Simulation summary

When triclinic Fe1 Ge4 P4 [P1] is calculated with r²SCAN shifted to the HSE06 gap, the refractive index at long wavelengths is 3.78, the electronic permittivity is 14.3, the refractive index at 589 nm is 4.55, the birefringence at long wavelengths is 0.207, the birefringence at 589 nm is 0.354 and the onset of direct absorption at 1 per μm is 1.96 eV.
When rhombohedral Br3 Rh1 Te6 [R-3c] is calculated with r²SCAN shifted to the HSE06 gap + SOC, the refractive index at long wavelengths is 3.41, the electronic permittivity is 11.6, the refractive index at 589 nm is 4.56, the birefringence at long wavelengths is 0.288, the birefringence at 589 nm is 0.565 and the onset of direct absorption at 1 per μm is 1.70 eV.
When orthorhombic Ag1 Cs1 Mg1 S2 [Cmme] is calculated with r²SCAN+rVV10 shifted to the HSE06 gap, the refractive index at long wavelengths is 2.09, the electronic permittivity is 4.38, the refractive index at 589 nm is 2.18, the birefringence at long wavelengths is 0.060, the birefringence at 589 nm is 0.071 and the Abbe number is 17.
We ran r²SCAN+U shifted to the HSE06 gap on monoclinic Fe1 O4 P1 [Pc] and found that its refractive index at long wavelengths is 1.64, its electronic permittivity is 2.70, its refractive index at 589 nm is 1.68, its birefringence at long wavelengths is 0.021, its birefringence at 589 nm is 0.025 and its Abbe number is 22. Experiment gives Fe1 O4 P1 (phase not stated) a refractive index of 1.75 (at 589 nm, middle principal value).
We ran r²SCAN shifted to the HSE06 gap on monoclinic F8 K2 Zn3 [C2/m] and found that its refractive index at long wavelengths is 1.42, its electronic permittivity is 2.01, its refractive index at 589 nm is 1.42, its birefringence at long wavelengths is 0.011, its birefringence at 589 nm is 0.012 and its Abbe number is 93.
We ran r²SCAN+rVV10 shifted to the HSE06 gap on CdH10C8O12 [P-1] and found that its refractive index at long wavelengths is 1.76, its electronic permittivity is 3.11, its refractive index at 589 nm is 1.82, its birefringence at long wavelengths is 0.445, its birefringence at 589 nm is 0.504 and its Abbe number is 19.
When tetragonal Au1 Cl4 Fr2 [P4/mmm] is calculated with r²SCAN+rVV10 shifted to the HSE06 gap, the refractive index at long wavelengths is 1.76, the electronic permittivity is 3.11, the refractive index at 589 nm is 1.57, the birefringence at long wavelengths is 0.227, the birefringence at 589 nm is 0.089 and the onset of direct absorption at 1 per μm is 1.82 eV.
We ran r²SCAN+rVV10 shifted to the HSE06 gap on monoclinic C2H6Br2SSe [P21/c] and found that its refractive index at long wavelengths is 2.09, its electronic permittivity is 4.37, its refractive index at 589 nm is 2.21, its birefringence at long wavelengths is 0.469, its birefringence at 589 nm is 0.585 and its Abbe number is 11.